Calculated properties

MgHfF₆ in R3̄ was studied in r2SCAN meta-GGA, where its elastic shear modulus equals 24.6 GPa, its E equals 43.2 GPa, its ν equals -0.12, its volumetric mass density equals 4.37 g cm⁻³, its bulk modulus (K) equals 7.7 GPa and its elastic anisotropy (universal index) equals 3.8. Within r2SCAN meta-GGA, Nb8Ni in I4/mmm is found to have an elastic shear modulus of 43.9 GPa, an E of 122 GPa, a ν of 0.39, a volumetric mass density of 8.60 g cm⁻³, a bulk modulus (K) of 181 GPa and an elastic anisotropy (universal index) of 0.12.